| formula | symmetry | theory | Vzz(Sb) [10²¹ V/m²] | Sb quadrupolar asymmetry parameter ηQ | highest zero-field quadrupole resonance frequency of antimony-121 [MHz] |
|---|---|---|---|---|---|
| Sc₅Si₂Sb₂ | Cmce, #64 | r2SCAN+rVV10 | -3.17 | 0.80 | 11.4 |